First-principles data

formula & symmetry & case & functional & remark & energy relative to the Immm order [meV/atom] \\
\hline
ordered Sn0.75Si0.25O2 & Cmmm, no. 65 & - & MACE-MPA-0+D3(BJ) (machine-learned potential) & - & -16.69 \\
HgCd2F6 & C2/c, no. 15 & - & HSE06 hybrid DFT & doubtful: it includes the strain energy of another functional's geometry & -0.056 \\
ordered Sn0.75Ge0.25O2 & Pmmm, no. 47 & - & revTPSS & doubtful: it includes the strain energy of another functional's geometry & 17.33 \\
Ta2NbC3 & C2/m & C2/m order & r2SCAN+rVV10 & doubtful: it includes the strain energy of another functional's geometry & -0.181 \\
Hf3SiO8 & Immm, no. 71 & Imm2 order & r2SCAN meta-GGA & - & 0.000 \\
ordered Si0.25Ge0.75O2 & Cmmm, no. 65 & - & rigid-ion Morse (force field) & - & -1.158 \\
ZnMn2S3 & C2/c, no. 15 & - & optB88-vdW & not the ground state; doubtful: it includes the strain energy of another functional's geometry & -3.422 \\
SnHfSi2O8 & Cmmm, no. 65 & - & DFT (PBEsol) & - & 0.740 \\
Co2NiSi6 & C2/c & - & vdW-DF-cx & doubtful: it includes the strain energy of another functional's geometry & -0.178 \\
ordered Hf0.25Zr0.75O2 & Pmmm, no. 47 & - & MACE-MPA-0+D3(BJ) (machine-learned potential) & - & 1.435 \\
ordered Hf0.75Ti0.25O2 & Pmmm, no. 47 & - & DFT (PBE) & doubtful: it includes the strain energy of another functional's geometry & 13.27 \\
InY2N3 & C2/c, no. 15 & - & rev-vdW-DF2 & doubtful: it includes the strain energy of another functional's geometry & 1.782 \\
ordered Ge0.25Si0.75O2 & Pmm2, no. 25 & - & DFT (PBE) & doubtful: it includes the strain energy of another functional's geometry & 3.576 \\
ordered Sn0.25Si0.75O2 & Pmm2, no. 25 & - & HSE06 hybrid DFT & doubtful: it includes the strain energy of another functional's geometry & 20.75 \\
SnGeSi2O8 & Pmmm & - & PBE+D3 & doubtful: it includes the strain energy of another functional's geometry & 15.65 \\
Pb3SeTe2 & C2/m, no. 12 & C2/m order & DFT (PBEsol) & - & -4.530 \\
Hf2TiN3 & C2/c & - & WC & doubtful: it includes the strain energy of another functional's geometry & -0.817 \\
ZnMg2O3 & C2/c, no. 15 & - & r2SCAN0 & doubtful: it includes the strain energy of another functional's geometry & -0.219 \\
PdLi2O2 & C2/c, no. 15 & - & DFT-LDA & doubtful: it includes the strain energy of another functional's geometry & 308.2 \\
AlSc2N3 & C2/c, no. 15 & - & HSE06 hybrid DFT & doubtful: it includes the strain energy of another functional's geometry & 2.166 \\
V3TiO8 & Pmm2, no. 25 & - & PW91 & doubtful: it includes the strain energy of another functional's geometry & -5.898 \\
Na3F2Cl & C2/c, no. 15 & - & DFT (PBE) & doubtful: it includes the strain energy of another functional's geometry & -1.596 \\
VTa2C3 & C2/m, no. 12 & C2/m order & DFT-LDA & doubtful: it includes the strain energy of another functional's geometry & -3.090 \\
ZrTa2C3 & C2/m & C2/m order & PET-MAD-S 1.6 (machine-learned potential) & - & -5.172 \\